DFT results

HSE06 predicts that TaNb2Mn (Immm) (remark: without LO-TO splitting) has a maximum zone-center phonon frequency (no LO-TO splitting) of 282 cm⁻¹.